Simulation summary

The reaction MoF6 → MoF5* + F* at a full inhibitor layer of acetic acid (bound by AcOH + OH* → C2H3O2* + H2O; 3.4 per nm²) on a-SiO2 with an OH site density of 4.1 sites/nm² (surface cell area 1.45 nm²) was studied in HSE06-D3(BJ)//r²SCAN+rVV10 (remark: not checked against measurements; an unconfirmed saddle; one patch of a glass that a learned potential made; the slab has a lower form), where its apparent barrier (transition state vs. separated reactants) equals 1.17 eV and its activation energy from the adsorbed state equals 1.53 eV.